DFT results

Formula  Space group  Method  Fraction of the lattice thermal conductivity due to wave-like tunneling at 300 K with the HSE06 hybrid functional [%]  Highest-to-lowest directional ratio of lattice thermal conductivity κl at 300 K obtained by solving the BTE with HSE06  Lowest principal lattice thermal conductivity (LTC) at 300 K from an HSE06 phonon BTE calculation [W/(m·K)]  HSE06 average phonon linewidth-to-frequency ratio at 300 K [%]  Average lattice thermal conductivity at 300 K from the Boltzmann transport equation (HSE06) [W/(m·K)]  experimental value
LuAlO3  Pnma  Boltzmann equation in the hybrid HSE06  5.00  1.13  9.79  1.5  10.61  thermal conductivity = 11 W/(m K) (perovskite, single crystal, undoped, approximate literature average)
SScSe  P-1, no. 2  Boltzmann equation in the hybrid HSE06  6.00  1.62  1.96  2.8  2.69  -
CuLuO3  Pnma, no. 62  Boltzmann equation in the hybrid HSE06  5.00  2.41  4.02  1.6  6.40  -